Sn3SSe5 in Cm was studied in r2SCAN+D3(BJ), where its electron effective mass equals 0.34 electron masses. Within PBEsol, FeCu5PtNi in #38 is found to have a volume of 11.8 Å³ per atom. a LaYO3(010) slab in #12 (slab thickness = 3.8 Å) was studied in PBEsol, where its electron affinity equals 1.46 eV. an In2AlAs3(11-20) slab in #156 (slab thickness = 6.4 Å) was studied in MACE-MPA-0 (machine-learned potential), where its surface energy equals 0.50 J/m². Within PBE, La6In2CO in #123 is found to have a density of states within about 0.4 eV of the Fermi level of 0.665 states/eV per atom, a shear modulus (Hill average) of 38.03 GPa, a Young's modulus (Hill average) of 94.09 GPa, an elastic constant C11 of 113.2 GPa, an elastic constant C12 of 33.14 GPa and an elastic constant C13 of 31.34 GPa. Te substituting for Sb in Na2Mg2SbAs in Pmma (1 in 4) was studied in PET-OMat-S (machine-learned potential), where its substitution energy equals -0.36 eV. PbCl2 in #225 was studied in HSE06, where its calculated smallest direct gap equals 5.149 eV. In experiments on PbCl2 (orthorhombic, Pnma), the band gap is 4.86 eV (5 K, from n=1 and n=2 excitons, assumed hydrogenic, exciton series). Within PBEsol, a substitutional copper atom in fcc Pd (sublattice concentration 1/27) (remark: doubtful) is found to have a density of states within about 0.4 eV of the Fermi level of 1.495 states/eV per atom. TiMoN2 in #187 was studied in RPBE, where its formation energy equals -0.96 eV per atom. A sheet of Sc3SbAs2Se3Te6 was studied in HSEsol, where its calculated band gap equals 0.92 eV. The (001) surface of TaNb2Al9 in Immm (11.5 Å film) was studied in PBEsol, where its density of states within about 0.2 eV of the Fermi level equals 0.428 states/eV per atom. Within PW91, an In2AgSn(110) slab in #123 (slab thickness = 9.4 Å) (remark: doubtful: it includes the strain energy of another functional's geometry) is found to have a surface energy of 0.38 J/m².